Relaxed structures from a DFT study of an O vacancy near the interface of Al2O3 on Si(001)

They can include metastable forms and reference structures, such as a clean host or a free molecule. Learned potentials proposed many of the starting structures, and made any amorphous part.

A periodic cell (Al54H4O92Si104, charge +2), relaxed in HSE06:
254
Lattice="10.8885 0 0 0 10.8885 0 0.0498 0.3116 31.9149" pbc="T T T"
O 9.45 1.639 0.172
O 1.31 4.144 0.172
O 3.912 7.021 0.299
Si 5.941 10.383 0.523
Si 10.629 0.555 0.611
Si 8.195 2.609 0.64
Si 0.145 5.231 0.632
Si 5.088 5.874 0.615
Si 7.674 8.738 0.705
Si 2.44 3.112 0.829
Si 2.974 7.959 1.203
Si 9.475 9.73 1.834
Si 6.699 1.343 1.888
Si 6.717 6.983 1.92
Si 9.411 4.173 1.955
Si 4.034 4.293 2.017
Si 1.173 6.839 2.036
Si 4.137 9.771 1.96
Si 1.262 1.555 2.091
Si 5.392 2.808 3.24
Si 8.135 0.134 3.316
Si 2.688 0.169 3.317
Si 8.095 5.604 3.256
Si 10.771 8.347 3.264
Si 10.764 2.891 3.411
Si 2.674 5.593 3.421
Si 5.379 8.277 3.371
Si 6.755 4.198 4.605
Si 9.44 6.965 4.645
Si 1.314 9.653 4.626
Si 4.038 1.524 4.676
Si 9.443 1.493 4.722
Si 1.271 4.234 4.732
Si 4.023 6.958 4.746
Si 6.77 9.671 4.684
Si 10.853 0.129 6.004
Si 5.403 0.154 6.027
Si 2.664 2.861 6.038
Si 8.094 2.877 6.034
Si 5.412 5.552 6.006
Si 10.818 5.629 6.037
Si 2.652 8.325 6.044
Si 8.105 8.296 6.04
Si 1.312 1.481 7.386
Si 6.758 1.509 7.401
Si 4.042 4.219 7.37
Si 9.477 4.231 7.379
Si 6.759 6.915 7.385
Si 1.311 6.959 7.403
Si 4.038 9.671 7.382
Si 9.498 9.665 7.365
Si 2.677 0.127 8.741
Si 8.152 0.14 8.727
Si 5.394 2.876 8.736
Si 10.838 2.853 8.729
Si 2.697 5.581 8.726
Si 8.135 5.581 8.746
Si 5.402 8.294 8.729
Si 10.847 8.326 8.739
Si 4.047 1.494 10.066
Si 9.498 1.49 10.12
Si 1.333 4.213 10.066
Si 6.78 4.214 10.093
Si 4.063 6.923 10.102
Si 9.496 6.966 10.081
Si 6.798 9.65 10.07
Si 1.318 9.662 10.117
Si 5.458 0.163 11.386
Si 2.68 2.831 11.414
Si 10.869 5.601 11.394
Si 2.688 8.278 11.439
Si 10.854 0.128 11.498
Si 8.109 2.841 11.462
Si 5.476 5.597 11.463
Si 8.148 8.303 11.463
Si 4.117 4.15 12.707
Si 9.482 4.268 12.722
Si 4.121 9.665 12.681
Si 1.347 1.498 12.832
Si 1.324 6.913 12.802
Si 6.775 1.46 12.856
Si 6.849 6.943 12.874
Si 9.468 9.659 12.867
Si 2.779 5.497 14.005
Si 10.79 2.922 14.068
Si 5.469 8.401 14.104
Si 2.806 10.97 14.071
Si 5.408 2.841 14.185
Si 8.224 5.545 14.239
Si 10.831 8.261 14.182
Si 8.101 11.009 14.285
Si 4.109 6.938 15.262
Si 1.407 4.167 15.352
Si 1.401 9.652 15.381
Si 9.46 1.624 15.524
Si 4.064 1.443 15.561
Si 6.794 4.166 15.557
Si 9.557 6.912 15.682
Si 6.716 9.649 15.714
Si 0.434 0.591 16.417
Si 2.135 2.264 16.566
Si 2.65 8.117 16.616
Si 0.504 5.796 16.73
Si 5.643 5.869 16.651
Si 7.937 2.69 17.046
Si 7.921 8.054 17.003
Si 5.56 0.401 17.094
O 1.538 7.013 17.173
O 6.807 6.863 17.312
O 6.925 1.361 17.513
H 0.124 0.309 17.848
H 4.851 5.336 17.778
O 3.598 8.678 17.789
O 2.216 2.332 18.238
O 0.471 5.005 18.166
O 8.47 8.718 18.362
O 8.307 3.264 18.493
O 5.19 0.342 18.758
Al 1.064 3.607 19.215
O 1.532 10.015 19.244
Al 1.629 0.837 19.263
Al 7.009 0.853 19.381
Al 3.744 8.236 19.441
O 8.77 0.555 19.542
O 2.495 4.64 19.632
O 5.435 7.568 19.627
O 0.349 2.031 19.65
Al 1.173 6.021 19.693
O 5.429 4.66 19.854
O 7.953 5.543 19.855
Al 8.644 9.581 19.877
Al 6.297 6.11 20.006
O 10.716 7.181 20.039
O 2.267 7.444 20.001
Al 7.673 3.725 20.145
O 6.618 2.252 20.336
Al 0.871 8.753 20.272
O 6.933 10.139 20.351
Al 4.433 11.065 20.432
Al 9.816 1.558 20.526
O 0.21 4.678 20.49
O 2.868 0.992 20.569
Al 3.912 4.383 20.581
Al 9.184 6.542 20.669
O 4.296 9.364 20.709
O 10.171 9.555 20.732
Al 6.044 8.678 20.941
O 8.113 8.034 21.043
O 9.124 3.076 21.189
O 4.147 2.988 21.65
O 6.19 6.55 21.777
O 5.261 0.694 21.929
O 10.609 0.812 21.909
O 1.394 9.228 22.041
Al 2.786 1.922 22.061
Al 5.889 2.464 22.056
O 6.988 4.006 22.061
Al 10.526 4.327 22.093
O 3.457 5.416 22.059
O 1.492 3.14 22.233
O 9.156 5.634 22.239
Al 10.617 9.934 22.434
Al 4.73 6.4 22.715
O 6.277 9.097 22.706
Al 8.247 8.385 22.818
Al 6.742 10.893 22.825
O 7.429 1.627 22.919
Al 8.368 3.089 22.978
Al 2.217 4.558 22.999
O 0.782 5.522 22.996
Al 7.284 5.54 23.067
O 10.042 8.259 23.125
O 4.077 7.892 23.224
Al 2.532 8.72 23.225
O 8.424 10.16 23.191
Al 0.326 1.618 23.336
O 2.078 1.134 23.514
O 10.133 3.039 23.48
Al 0.056 6.912 23.816
O 5.372 2.719 23.942
O 5.534 5.529 23.972
O 7.712 7.131 23.951
Al 5.072 9.175 24.169
O 10.745 10.871 24.212
O 8.004 4.336 24.32
O 1.567 7.769 24.39
O 3.333 9.847 24.37
O 2.961 3.949 24.504
O 5.895 10.796 24.481
Al 4.777 4.168 24.663
Al 9.13 10.516 24.795
Al 2.391 0.318 25.125
Al 5.3 1.414 25.069
O 10.328 6.057 25.217
Al 8.882 5.12 25.579
Al 7.495 7.753 25.599
O 5.789 8.344 25.626
O 3.655 1.48 25.653
O 8.672 9.077 25.703
Al 2.48 2.894 25.984
Al 2.024 8.169 26.038
O 1.236 1.525 26.09
O 8.604 0.622 26.207
O 4.701 4.459 26.422
O 7.899 6.273 26.516
O 6.04 2.086 26.555
O 2.008 9.9 26.558
O 1.923 4.828 26.687
O 3.548 7.429 26.685
O 9.89 4.294 26.812
Al 0.297 5.689 26.808
O 0.718 7.432 26.923
Al 3.535 5.696 26.992
Al 7.499 1.472 27.254
Al 8.445 9.88 27.348
Al 5.353 8.207 27.38
Al 0.6 0.47 27.503
O 3.12 3.004 27.703
Al 4.983 3.031 27.673
O 7.3 8.502 27.703
O 10.254 9.957 27.8
Al 9.71 3.213 28.148
Al 7.807 6.843 28.238
O 8.022 2.783 28.265
O 5.784 6.755 28.337
Al 0.084 8.337 28.335
O 4.546 9.59 28.295
Al 2.724 9.701 28.307
O 7.161 10.972 28.27
O 10.654 1.765 28.392
O 2.081 0.424 28.618
O 0.509 5.381 28.628
Al 1.983 4.42 28.659
O 3.424 5.448 28.774
O 9.58 7.304 28.757
O 4.688 1.513 28.873
O 5.75 4.005 28.94
Al 2.961 1.831 29.034
O 1.617 8.671 29.072
Al 5.593 10.884 29.145
O 8.148 5.416 29.276
Al 5.072 5.58 29.418
Al 7.4 3.851 29.603
O 1.8 2.993 29.736
Al 9.945 5.67 29.691
O 9.985 3.702 29.836
Al 0.175 2.283 30.121
O 5.626 10.759 30.854
O 0.51 0.85 31.06
O 5.517 5.7 31.051
O 7.461 3.358 31.225
H 8.054 8.651 31.218
O 10.426 6.206 31.252
H 3.24 2.723 31.656

A periodic cell (Al54H4O92Si104, charge +1, net moment 1 μB), relaxed in HSE06:
254
Lattice="10.8885 0 0 0 10.8885 0 0.0498 0.3116 31.9149" pbc="T T T"
O 9.646 1.717 0.009
O 3.958 7.04 0.137
O 1.364 4.2 0.155
Si 5.953 10.377 0.546
Si 10.738 0.514 0.585
Si 8.313 2.605 0.597
Si 0.214 5.31 0.64
Si 5.091 5.93 0.579
Si 2.872 8.137 0.723
Si 7.712 8.754 0.693
Si 2.49 3.156 0.793
Si 6.81 1.329 1.848
Si 9.523 9.736 1.818
Si 9.492 4.183 1.926
Si 6.751 6.991 1.897
Si 4.16 9.662 1.928
Si 4.088 4.321 1.994
Si 1.335 6.904 1.965
Si 1.343 1.56 2.055
Si 5.476 2.819 3.179
Si 8.144 5.601 3.214
Si 10.861 8.34 3.204
Si 2.774 0.147 3.258
Si 8.196 0.127 3.315
Si 10.83 2.885 3.382
Si 2.708 5.61 3.385
Si 5.433 8.29 3.358
Si 4.113 1.519 4.616
Si 6.809 4.204 4.576
Si 9.51 6.968 4.59
Si 1.372 9.665 4.585
Si 9.507 1.495 4.702
Si 1.344 4.232 4.7
Si 4.074 6.956 4.713
Si 6.831 9.65 4.671
Si 0.025 0.126 5.981
Si 5.463 0.153 5.994
Si 2.731 2.848 5.997
Si 8.148 2.88 6.007
Si 5.459 5.554 5.979
Si 10.873 5.624 5.997
Si 2.704 8.328 6.008
Si 8.18 8.289 6.013
Si 4.094 4.214 7.34
Si 9.557 9.662 7.344
Si 1.375 1.481 7.358
Si 6.809 1.51 7.375
Si 9.529 4.238 7.352
Si 6.815 6.915 7.354
Si 1.36 6.962 7.37
Si 4.087 9.675 7.351
Si 2.727 0.125 8.722
Si 8.201 0.137 8.702
Si 5.441 2.875 8.714
Si 10.891 2.855 8.7
Si 2.743 5.58 8.695
Si 8.182 5.58 8.724
Si 5.452 8.296 8.698
Si 10.9 8.323 8.721
Si 4.091 1.496 10.049
Si 1.377 4.217 10.044
Si 6.84 9.653 10.048
Si 9.543 1.494 10.093
Si 6.822 4.216 10.073
Si 4.108 6.926 10.074
Si 9.539 6.968 10.062
Si 1.364 9.662 10.1
Si 5.497 0.163 11.371
Si 2.72 2.834 11.398
Si 8.15 2.841 11.443
Si 0.02 5.601 11.376
Si 5.513 5.598 11.444
Si 2.732 8.278 11.422
Si 8.185 8.304 11.446
Si 10.893 0.129 11.479
Si 4.151 4.156 12.696
Si 9.518 4.27 12.707
Si 4.157 9.669 12.671
Si 1.379 1.503 12.817
Si 6.81 1.465 12.842
Si 1.361 6.916 12.786
Si 6.881 6.946 12.859
Si 9.501 9.665 12.852
Si 2.809 5.499 13.999
Si 10.817 2.922 14.06
Si 5.5 8.401 14.098
Si 2.837 10.977 14.06
Si 5.44 2.845 14.177
Si 8.254 5.546 14.224
Si 10.863 8.265 14.164
Si 8.129 11.013 14.275
Si 1.429 4.172 15.347
Si 4.138 6.939 15.261
Si 1.43 9.655 15.368
Si 9.482 1.627 15.522
Si 4.08 1.456 15.558
Si 6.826 4.169 15.552
Si 9.58 6.921 15.665
Si 6.737 9.66 15.71
Si 0.46 0.593 16.405
Si 2.147 2.273 16.571
Si 5.675 5.872 16.649
Si 2.67 8.117 16.609
Si 0.518 5.801 16.72
Si 7.945 8.065 16.992
Si 5.564 0.411 17.096
Si 7.954 2.688 17.054
O 1.555 7.014 17.158
O 6.828 6.879 17.301
O 6.932 1.364 17.522
H 0.147 0.315 17.838
H 4.897 5.329 17.782
O 3.596 8.677 17.801
O 2.191 2.34 18.247
O 0.467 5.019 18.161
O 8.496 8.719 18.356
O 8.32 3.26 18.505
O 5.171 0.367 18.759
Al 1.023 3.612 19.224
Al 1.608 0.841 19.269
O 1.508 10.019 19.261
Al 6.994 0.855 19.391
Al 3.723 8.23 19.452
O 8.755 0.554 19.56
O 0.328 2.029 19.669
O 2.445 4.639 19.674
Al 1.137 6.024 19.708
O 5.41 7.553 19.658
O 5.365 4.665 19.876
O 7.918 5.528 19.878
Al 8.626 9.571 19.878
O 2.238 7.446 20.006
Al 6.26 6.091 20.058
O 10.687 7.188 20.056
Al 7.683 3.711 20.161
O 6.606 2.259 20.343
Al 0.845 8.756 20.288
O 6.913 10.123 20.316
Al 4.408 11.081 20.437
O 0.132 4.69 20.476
O 2.838 0.999 20.589
Al 9.802 1.543 20.552
Al 3.865 4.382 20.62
Al 9.162 6.521 20.691
O 4.273 9.377 20.701
O 10.143 9.557 20.748
Al 6.016 8.694 20.94
O 8.086 8.022 21.055
O 9.111 3.061 21.214
O 4.112 2.979 21.68
O 6.165 6.528 21.819
O 5.262 0.691 21.922
O 10.582 0.803 21.942
Al 2.721 1.94 22.078
Al 5.864 2.463 22.074
O 6.964 3.998 22.082
Al 10.521 4.309 22.104
O 3.43 5.421 22.091
O 1.36 9.222 22.056
O 1.458 3.187 22.206
O 9.128 5.616 22.262
Al 10.581 9.919 22.455
O 6.244 9.104 22.707
Al 4.705 6.394 22.758
Al 8.206 8.376 22.832
O 7.409 1.627 22.941
Al 6.713 10.9 22.86
Al 8.345 3.091 23.003
Al 2.186 4.57 23.028
O 0.752 5.534 22.997
Al 7.252 5.53 23.097
O 10.005 8.251 23.141
O 4.046 7.893 23.24
Al 2.501 8.724 23.243
O 8.388 10.152 23.213
Al 0.259 1.583 23.4
O 2.017 1.171 23.547
O 10.109 3.031 23.509
Al 10.911 6.908 23.837
O 5.338 2.705 23.97
O 5.495 5.51 24.013
O 7.67 7.13 23.972
Al 5.031 9.184 24.177
O 10.7 10.849 24.243
O 7.972 4.327 24.344
O 3.309 9.891 24.329
O 1.538 7.768 24.404
O 2.913 3.941 24.523
O 5.859 10.801 24.5
Al 4.726 4.148 24.697
Al 9.082 10.506 24.826
Al 5.244 1.408 25.108
Al 2.345 0.316 25.16
O 10.294 6.034 25.225
Al 8.845 5.112 25.606
Al 7.442 7.749 25.624
O 5.734 8.343 25.634
O 3.596 1.492 25.688
O 8.621 9.072 25.727
Al 2.419 2.909 26.042
O 1.167 1.523 26.132
Al 1.986 8.139 26.066
O 8.553 0.625 26.222
O 4.629 4.412 26.457
O 7.857 6.267 26.532
O 2.023 9.87 26.535
O 5.973 2.058 26.602
O 1.875 4.803 26.705
O 3.506 7.388 26.698
O 9.854 4.284 26.834
Al 0.258 5.673 26.83
O 0.652 7.423 26.917
Al 3.485 5.662 27.04
Al 7.457 1.478 27.283
Al 5.288 8.19 27.392
Al 8.387 9.876 27.375
Al 0.506 0.509 27.571
Al 4.903 2.986 27.733
O 7.239 8.493 27.709
O 3.04 2.991 27.776
O 10.203 9.957 27.809
Al 9.658 3.226 28.189
O 7.965 2.807 28.271
O 5.721 6.735 28.34
Al 7.755 6.842 28.257
Al 10.925 8.332 28.337
O 4.503 9.584 28.301
Al 2.681 9.71 28.297
O 7.117 10.969 28.287
O 10.538 1.752 28.481
O 2.016 0.418 28.602
O 0.47 5.404 28.644
Al 1.915 4.407 28.739
O 3.37 5.43 28.822
O 9.525 7.314 28.765
O 4.597 1.487 28.921
O 5.691 3.985 28.967
O 1.583 8.652 29.033
Al 2.858 1.818 29.122
Al 5.544 10.874 29.172
O 8.091 5.435 29.301
Al 5.028 5.569 29.453
Al 7.345 3.869 29.627
Al 9.902 5.685 29.722
O 1.673 2.978 29.785
O 9.925 3.758 29.848
Al 10.912 2.277 30.264
O 5.644 10.754 30.868
O 0.595 0.768 31.028
O 5.582 5.652 31.055
O 7.497 3.313 31.219
H 8.102 8.673 31.204
O 10.436 6.237 31.257
H 3.285 2.784 31.595

A periodic cell (Al54H4O92Si104), relaxed in HSE06:
254
Lattice="10.8885 0 0 0 10.8885 0 0.0498 0.3116 31.9149" pbc="T T T"
O 3.908 7.146 0.009
O 1.395 4.233 0.116
Si 8.381 2.553 0.509
Si 0.199 5.312 0.545
Si 4.995 6.008 0.494
Si 2.818 8.309 0.495
Si 5.94 10.463 0.48
Si 10.715 0.465 0.746
Si 7.678 8.81 0.657
Si 2.509 3.198 0.774
Si 6.826 1.372 1.815
Si 1.322 7.005 1.808
Si 6.701 7.029 1.823
Si 9.493 4.19 1.855
Si 4.133 9.704 1.853
Si 9.442 9.738 1.899
Si 4.059 4.408 1.981
Si 1.36 1.615 2.067
Si 5.477 2.887 3.128
Si 8.118 5.624 3.13
Si 2.785 0.178 3.237
Si 10.86 8.347 3.179
Si 8.144 0.18 3.344
Si 2.652 5.709 3.311
Si 5.397 8.335 3.295
Si 10.805 2.927 3.361
Si 6.803 4.252 4.54
Si 9.487 6.979 4.542
Si 4.119 1.573 4.576
Si 1.322 4.304 4.65
Si 1.362 9.701 4.556
Si 9.493 1.54 4.696
Si 4.044 7.009 4.667
Si 6.778 9.68 4.654
Si 2.72 2.909 5.943
Si 5.439 5.604 5.933
Si 0.017 0.163 5.958
Si 5.44 0.201 5.98
Si 8.133 2.932 5.989
Si 10.848 5.661 5.975
Si 8.162 8.32 5.968
Si 2.693 8.374 5.988
Si 1.37 1.533 7.319
Si 4.084 4.26 7.306
Si 9.514 4.279 7.34
Si 1.344 7.003 7.343
Si 6.799 6.956 7.322
Si 4.068 9.722 7.338
Si 9.541 9.695 7.312
Si 6.799 1.553 7.354
Si 2.713 0.177 8.702
Si 8.194 0.176 8.679
Si 5.43 2.92 8.69
Si 10.885 2.894 8.678
Si 2.734 5.622 8.67
Si 8.165 5.626 8.706
Si 5.444 8.34 8.675
Si 10.888 8.364 8.698
Si 4.084 1.541 10.031
Si 1.371 4.256 10.023
Si 9.53 7.01 10.045
Si 6.835 9.693 10.03
Si 9.541 1.53 10.077
Si 6.812 4.258 10.058
Si 4.101 6.967 10.054
Si 1.355 9.706 10.081
Si 5.493 0.205 11.354
Si 2.714 2.875 11.383
Si 8.148 2.884 11.427
Si 5.505 5.64 11.434
Si 10.905 5.641 11.359
Si 2.73 8.321 11.407
Si 8.182 8.348 11.433
Si 10.891 0.167 11.469
Si 4.139 4.199 12.687
Si 9.519 4.312 12.697
Si 4.16 9.709 12.662
Si 1.383 1.54 12.808
Si 6.807 1.506 12.826
Si 1.36 6.954 12.773
Si 6.881 6.986 12.848
Si 9.502 9.701 12.845
Si 10.824 2.963 14.049
Si 2.803 5.541 14.002
Si 5.51 8.444 14.094
Si 2.842 11.012 14.059
Si 5.43 2.885 14.16
Si 8.259 5.592 14.221
Si 10.864 8.294 14.161
Si 8.133 0.169 14.262
Si 4.141 6.986 15.255
Si 1.429 4.201 15.357
Si 1.432 9.684 15.363
Si 9.488 1.672 15.507
Si 6.82 4.209 15.529
Si 4.097 1.487 15.559
Si 9.596 6.952 15.681
Si 6.766 9.698 15.706
Si 0.451 0.617 16.401
Si 2.146 2.29 16.561
Si 5.692 5.925 16.637
Si 2.668 8.145 16.617
Si 0.517 5.809 16.763
Si 7.953 2.739 17.035
Si 7.982 8.12 17.023
Si 5.607 0.443 17.09
O 1.562 7.029 17.145
O 6.858 6.927 17.263
O 6.982 1.386 17.504
H 0.141 0.337 17.831
H 4.913 5.384 17.767
O 3.595 8.711 17.798
O 2.17 2.353 18.226
O 0.457 5.041 18.21
O 8.531 8.767 18.391
O 8.292 3.357 18.462
O 5.218 0.372 18.723
Al 1.643 0.849 19.305
Al 1.079 3.617 19.264
O 1.503 10.033 19.285
Al 7.055 0.884 19.407
Al 3.761 8.257 19.453
O 8.811 0.607 19.621
O 2.518 4.659 19.609
O 5.463 7.611 19.594
O 0.382 2.036 19.743
O 5.434 4.699 19.821
Al 1.181 6.043 19.753
O 7.941 5.613 19.864
Al 8.673 9.633 19.942
Al 6.278 6.15 20.038
O 2.269 7.469 19.992
Al 7.658 3.77 20.144
O 10.711 7.202 20.1
O 6.607 2.29 20.312
O 6.928 10.161 20.306
Al 0.881 8.778 20.361
Al 4.489 11.079 20.415
O 2.943 1.035 20.507
Al 3.929 4.419 20.58
O 0.297 4.671 20.576
Al 9.86 1.575 20.672
Al 9.137 6.639 20.707
O 4.322 9.386 20.699
O 10.199 9.634 20.824
Al 6.066 8.7 20.977
O 8.106 8.114 21.091
O 9.09 3.117 21.159
O 4.175 3.025 21.62
O 6.131 6.627 21.78
O 5.26 0.72 21.929
O 3.442 5.489 22.014
O 10.611 0.916 22.122
Al 2.89 1.871 22.075
Al 5.886 2.486 22.062
O 6.961 4.048 22.055
Al 10.448 4.46 22.138
O 1.405 9.179 22.117
O 9.1 5.689 22.229
O 1.596 3.092 22.38
Al 10.682 10.003 22.549
O 6.277 9.134 22.748
Al 4.686 6.471 22.752
O 7.391 1.665 22.913
Al 8.23 8.444 22.911
Al 6.712 10.923 22.939
Al 8.362 3.109 22.966
Al 2.209 4.634 22.98
O 0.753 5.593 23.042
Al 7.257 5.56 23.104
O 10.02 8.263 23.184
O 2.209 0.879 23.344
O 4.01 7.972 23.261
O 8.428 10.221 23.267
O 10.115 3.194 23.419
Al 2.432 8.74 23.432
Al 0.521 1.876 23.47
O 5.283 2.706 23.952
O 5.518 5.555 23.97
Al 0.04 6.958 23.96
O 7.675 7.125 23.956
O 7.986 4.322 24.315
Al 4.989 9.164 24.294
O 10.898 10.674 24.314
O 3.013 4.135 24.45
O 5.722 10.81 24.497
O 1.49 7.792 24.59
Al 4.784 4.192 24.69
O 3.166 9.71 24.772
Al 9.24 10.435 24.862
Al 2.042 0.386 25.126
Al 5.048 1.402 25.078
O 1.038 2.066 25.268
O 10.3 6.068 25.351
Al 8.917 4.985 25.621
Al 7.42 7.642 25.646
O 5.728 8.262 25.641
O 3.424 1.528 25.684
O 8.556 9.011 25.655
Al 2.362 3.097 25.842
O 8.56 0.588 26.129
Al 2.046 8.44 26.212
O 5.911 2.032 26.51
O 4.577 4.369 26.464
O 7.796 6.071 26.458
O 1.907 4.854 26.618
O 1.516 10.179 26.63
O 9.934 4.131 26.834
O 3.508 7.427 26.771
Al 0.331 5.693 26.895
Al 3.462 5.698 27.046
Al 7.383 1.363 27.123
O 0.813 7.464 27.142
Al 8.221 9.753 27.299
Al 5.237 8.109 27.425
Al 4.819 2.905 27.65
O 7.268 8.271 27.636
O 2.848 2.897 27.714
O 9.884 9.7 27.861
Al 9.781 2.844 28.019
Al 0.588 10.597 28.139
O 8.045 2.591 28.155
Al 7.658 6.585 28.176
O 7.061 10.883 28.16
O 5.718 6.547 28.274
Al 10.621 8.15 28.355
O 4.73 9.413 28.401
O 10.731 1.38 28.496
O 9.45 6.925 28.612
O 0.546 5.258 28.672
O 4.577 1.425 28.765
Al 1.957 4.232 28.76
O 3.381 5.293 28.822
O 5.689 3.81 28.929
Al 2.862 1.65 29.008
Al 5.495 10.771 29.087
O 2.113 11.028 29.183
O 8.028 5.199 29.276
Al 5.054 5.405 29.411
O 0.72 9.083 29.422
Al 7.367 3.608 29.48
Al 9.863 5.388 29.607
O 9.992 3.483 29.677
O 1.742 2.797 29.874
Al 0.102 2.077 30.217
Al 1.69 9.949 30.555
O 5.669 10.917 30.821
O 5.488 5.6 31.046
O 7.573 3.127 31.106
O 10.347 6.059 31.139
O 0.603 0.441 31.188
H 8.157 8.743 31.192
H 3.357 2.811 31.644
O 9.819 1.96 31.872
